Simulation summary

When CaLaNiCu (Amm2) is calculated with SevenNet-l3i5 (machine-learned potential), the enthalpy of formation is -0.24 eV/atom.

When rhombohedral PtAg3 (R-3m, #166) is calculated with r2SCAN+SOC (remark: doubtful: it includes the strain energy of another functional's geometry), the enthalpy of formation is -0.03 eV/atom.

We ran PET-OMat-S (machine-learned potential) on monoclinic Sc2CoSiGe (C2/m, #12) and found that its enthalpy of formation is -0.83 eV/atom.

We ran DFT-LDA on A15 Nb3Pt (Pm-3n, #223) (remark: doubtful: it includes the strain energy of another functional's geometry) and found that its enthalpy of formation is -0.41 eV/atom.

When hexagonal ZnHg3S4 (P63mc, #186) is calculated with DFT (PBEsol), the enthalpy of formation is -0.32 eV/atom.

We ran vdW-DF3-opt2 on tetragonal Ir3PtGa4 (P4/mmm, #123) (remark: doubtful: it includes the strain energy of another functional's geometry) and found that its enthalpy of formation is -0.40 eV/atom.

When rhombohedral ScMoO2 (R-3m, #166) is calculated with vdW-DF-cx (remark: doubtful: it includes the strain energy of another functional's geometry), the enthalpy of formation is -2.32 eV/atom.

We ran PBEsol+SOC on tetragonal Ca5AuZn4 (P4/mmm, #123) and found that its enthalpy of formation is -0.31 eV/atom.